First-principles data

r2SCAN run on indium tin fluoride (InSnF5) (#71) finished: linear pressure coefficient of E_g = -82.8 meV/GPa, calculated band gap volume deformation potential = 5.29 eV, calculated direct band gap deformation potential ∂E_g,dir/∂ln V = 2.42 eV, bulk modulus (K) = 64.0 GPa
r2SCAN run on lanthanum zinc germanide (La6Zn5Ge) (#65) finished: 4s-projected electron count per Ge site in the occupied bands = 1.4, occupied Ge 4s band centre relative to E_F = -8.04 eV, 4p-projected electron count per Ge site in the occupied bands = 2.9, occupied Ge 4p band centre relative to E_F = -1.77 eV